Simulation summary

Task: estimate the r2SCAN result for the (107) surface plane of tetragonal Mn2FeAl4Si2 in I4/mmm, #139 (spin polarization neglected).
Answer: surface energy 2.38 J/m²

Q: What does PET-MAD give for the (110) surface plane of orthorhombic LaNiSi2 in Cmcm, #63?
A: The adsorption energy of whole CH4 by a learned potential, which relaxed the structures is -0.31 eV.

Task: estimate the r2SCAN result for orthorhombic BaTb2S4 in Pnma, #62.
Answer: bulk modulus 64 GPa

Task: estimate the r2SCAN result for Fe2VSi in Fm-3m.
Answer: density 7.10 g/cm³, energy above competing phases -20 meV/atom, cohesive energy 5.03 eV/atom and states at Fermi level 0.36 per eV per atom

Task: estimate the r2SCAN result for rhombohedral Hf2GeSeS4 in R-3m, #166.
Answer: net moment 0.00 μB per atom

Task: estimate the r2SCAN result for tetragonal FeIr2Zn2 in I4/mmm, #139.
Answer: bulk modulus 206 GPa

Q: What does r2SCAN+rVV10 give for AgCl in P63/mmc?
A: The density is 4.81 g/cm³, the energy above competing phases is 69 meV/atom and the cohesive energy is 2.83 eV/atom.
In the lab, AgCl (Fm-3m) shows a cohesive energy of 533.3 kJ/mol (enthalpy of atomisation at 298.15 K). In the lab, AgCl (halite type, Fm-3m) shows a density of 5.55 g/cm³ (X-ray density).

Q: What does HSE06 give for zincblende GaAs in F-43m, #216?
A: The energy of the cheapest swap of two unlike atoms is 2.72 eV.